We ran PBE0 on KMg(CO3)(HCO3) (P1) and found that its heat of formation is -1.78 eV atom⁻¹.

We ran DFT-PBE on CaBeGe (P4/nmm) (no spin) and found that its V/N is 18.8 Å^3/atom.

When Cs2CrI4 (P21/m) is calculated with DFT-PBE, the crystallographic density Dx is 3.75 g/cm^3, the ΔE vs. competing phases is 80 meV atom⁻¹ and the cohesive energy of the solid is 2.54 eV atom⁻¹.

We ran r²SCAN+U on monoclinic FeIr2NaO8 (P2) and found that its net spin moment is 0.00 μB per atom.

We ran r²SCAN+U on monoclinic Cu2F10Fe3 (C2/m) and found that its V/N is 12.0 Å^3/atom.

When CsLuSI2 (Pnma) is calculated with DFT-PBE, the V/N is 40.7 Å^3/atom.

We ran vdW-DF-cx on rock salt tin selenide and found that its net spin moment is 0.00 μB per atom.

We ran DFT-r2SCAN on Y3CHSe2 (P63/mmc) and found that its heat of formation is -1.50 eV atom⁻¹.